Simulation summary

HISS predicts that a near-interface hydrogen interstitial in SiO2/4H-SiC(11-20) (bonded to 1 C + 1 Si at q = +1 and to 2 Si at q = -1, 4H-SiC, 1.5 Å from interface 1) (remark: one site in one model; a metastable level in HSE06; the same calculation in HSE06 missed its lab check) has a thermodynamic charge-state transition energy (+1/0) measured from the valence band top of 4H-SiC of 2.39 eV and a thermodynamic charge-state transition energy (0/-1) measured from the valence band top of 4H-SiC of 2.32 eV.

TASK predicts that an O vacancy near the Al2O3/4H-SiC(0001) interface (in a-Al2O3 0.8 Å from interface 1, the Si-face 4H-SiC(0001)/a-Al2O3 interface) (remark: one site in one model; includes a wider rearrangement of the stack; a lower structure may be missing; the same calculation in HSE06 missed its lab check) has a thermodynamic charge-state transition energy (+2/0) measured from the valence band top of 4H-SiC of 0.71 eV.